First-principles data

Formula, Space group, System, Functional, Result
Zn3Ga2O6, "R3m, #160", -, r2SCAN meta-GGA, volume 11.1 Å3/atom
(110) BaTi2Nb2O6 surface, "P4/mmm, #123", -, r2SCAN meta-GGA, E_surf 1.34 J m⁻²
SrZrTeO6, "P312, #149", -, r2SCAN meta-GGA, G-modulus 44 GPa; Young modulus 114 GPa
(100) KPt2 surface, "Fd-3m, #227", -, r2SCAN meta-GGA, vacuum work function 3.59 eV
(211) Cr3IrN surface, "Pm-3m, #221", -, r2SCAN meta-GGA, E_surf 2.41 J m⁻²
TiW2O8, "C2/c, #15", "temperature: 300, mass of: Ti, mass: 91.2", "Boltzmann equation in r²SCAN, with Ti's mass set to 91.2", "share of κ_lat due to interband phonon tunnelling at 300 K (r2SCAN, Boltzmann equation, mass substitution on one element) 26.22 %; Γ_4ph/Γ_total of heat-carrying phonons at 300 K (r2SCAN, BTE, mass of one element changed) 4.9 %; κ-weighted median phonon MFP at 300 K with mass substitution on one element (Boltzmann transport, r2SCAN meta-GGA) 3.6 nm; BTE-calculated LTC along the a axis at 300 K using r2SCAN with one element assigned a different mass 2.54 W/m·K; phonon thermal conductivity along the b axis at T = 300 K from r²SCAN Boltzmann transport calculations with the mass of one atomic species modified 2.53 W/m·K; c-axis lattice thermal conductivity at 300 K from the Boltzmann transport equation in r2SCAN with the atomic mass of one element altered 2.25 W/m·K"
FeSb2O6, "P42/mnm, #136", -, HSE06 hybrid DFT, calculated direct band gap 0.46 eV; calculated density 6.41 g/cm³; energy relative to the most stable decomposition products -7 meV atom⁻¹
Ca2RuGa3, "P63/mmc, #194", -, r2SCAN meta-GGA, electrical resistivity due to phonon scattering at 300 K in the direction of highest conductivity (r²SCAN plus any spin-orbit coupling correction) 53.21 micro-ohm cm
Cu2In2SeS3, C2, -, Boltzmann equation in the hybrid HSE06, "coherence fraction κ_C/κ_L at 300 K (HSE06, BTE) 1.60 %; lattice thermal conductivity anisotropy κ_max/κ_min at 300 K (HSE06) 1.25; smallest principal value of the lattice thermal conductivity tensor at 300 K (HSE06) 6.25 W/m·K; mean fractional phonon linewidth ⟨Γ/ω⟩ at T = 300 K from HSE06 2.7 %; HSE06-BTE ⟨κ_l⟩ at 300 K 6.89 W/m·K"
LiTaO2, "P63/mmc, #194", -, r²SCAN+rVV10, G-modulus 124 GPa; Young modulus 303 GPa
(10-10) Cs2PtC2 surface, "P-3m1, #164", -, r2SCAN meta-GGA, E_surf 0.23 J m⁻²
SrCa5O6, "C2/m, #12", -, HSE06 hybrid DFT, volume 14.4 Å3/atom
La2Mn2O3Se2, "I4/mmm, #139", -, r2SCAN meta-GGA, net spin moment 0.00 μ_B/atom
(221) elpasolite Cs2NaBiBr6 surface, -, -, r²SCAN+rVV10, E_surf 0.29 J m⁻²
Ag2CrF8, "P-1, #2", -, r2SCAN meta-GGA, site magnetic moment (max.) 1.56 μ_B; saturation magnetization 0.15 T
HfSi2, P6222, -, r2SCAN meta-GGA, ξ_clean (r²SCAN) 856 nm; r2SCAN London penetration depth λ_L in the clean limit 44 nm; λ_ep⟨(ħω)²⟩ with the r²SCAN functional 324 meV²; logarithmically averaged phonon energy ħω_log 23.5 meV